Computed values

| Compound | Space group | Case | Method | Remark | Result |
|---|---|---|---|---|---|
| orthorhombic Ni2Si | Pnma, No. 62 | Cd in solid solution, rich limits set by the pure elements or spontaneous vacancies, ignoring other compounds | optB86b-vdW on r2SCAN geometries | the same calculation in r2SCAN missed its lab check | equilibrium Ea for Ni-vacancy-assisted diffusion from the ground-state site, Ni-rich 4.31 eV; activation energy for Ni-vacancy-mediated diffusion at equilibrium under Si-rich conditions, referenced to the most stable site 1.36 eV |
| trigonal Al3Ni2 | P-3m1, No. 164 | Rh in solid solution, rich limits set by the pure elements or spontaneous vacancies, ignoring other compounds | RPBE on r2SCAN geometries | the same calculation in r2SCAN missed its lab check | equilibrium Ea for Ni-vacancy-assisted diffusion from the ground-state site, Ni-rich 4.39 eV; activation energy for Ni-vacancy-mediated diffusion at equilibrium under Al-rich conditions, referenced to the most stable site 2.90 eV |